At the MACE-MPA-0 (machine-learned potential) level, La2Cr4SiGe3C2 [I4mm] shows a maximum zone-centre vibrational frequency of the computational cell of 509.5 cm^-1.
According to r2SCAN meta-GGA, AgScO2 [P63/mmc, no. 194] has a maximum zone-centre vibrational frequency of the computational cell of 672.1 cm^-1.
According to PET-OMAD-S (machine-learned potential), Au2ZnCl4 [I-4, no. 82] has a maximum zone-centre vibrational frequency of the computational cell of 275.3 cm^-1.
At the PET-OMAD-S (machine-learned potential) level, MgSnP2 [I-42d] shows a maximum zone-centre vibrational frequency of the computational cell of 357.0 cm^-1.
At the r2SCAN meta-GGA level, Sn3GeC4 [Amm2, no. 38] shows a maximum zone-centre vibrational frequency of the computational cell of 729.6 cm^-1 and an energy relative to the composition-weighted average of GeC and SnC in their P42/mnm forms of 47.89 meV/atom.
At the SevenNet-0+D3(BJ) (machine-learned potential) level, Cd3HgSe4 [Cm] shows a maximum zone-centre vibrational frequency of the computational cell of 180.3 cm^-1 and an energy relative to the composition-weighted average of CdSe and HgSe in their P63mc forms of 3.993 meV/atom.
According to PET-MAD-S 1.6 (machine-learned potential), Ba2P [I4/mmm, no. 139] has a maximum zone-centre vibrational frequency of the computational cell of 222.8 cm^-1.
At the HSE06 hybrid DFT level, GeSi3 [C2/m, no. 12] shows a maximum zone-centre vibrational frequency of the computational cell of 516.2 cm^-1.
At the r2SCAN+D3(BJ) level, Ga2Te3 [C2/m] shows a maximum zone-centre vibrational frequency of the computational cell of 252.4 cm^-1.
At the DFT (PBEsol) level, Zn2SeS [P-4m2, no. 115] shows a maximum zone-centre vibrational frequency of the computational cell of 301.6 cm^-1 and an energy relative to the composition-weighted average of ZnS and ZnSe in their F-43m forms of 9.871 meV/atom.
According to r2SCAN meta-GGA, Ga2AlAsSeS2 [Cm, no. 8] has a maximum zone-centre vibrational frequency of the computational cell of 433.4 cm^-1 and an energy relative to the composition-weighted average of Ga2AlAsSe3 and Ga2AlAsS3 in their Cm forms of 11.41 meV/atom.
According to DFT (PBEsol), RuAl3 [P42/mnm, no. 136] has a maximum zone-centre vibrational frequency of the computational cell of 436.8 cm^-1.